* MgGe2P2Cl2 (R-3m): r2SCAN+rVV10 E_f -0.95 eV/atom